When CdMnSe₂ (C2/m) (+1% biaxial strain in the (010) plane, other dimensions held) is calculated with PBEsol, the net magnetization is 0.00 Bohr magnetons per atom.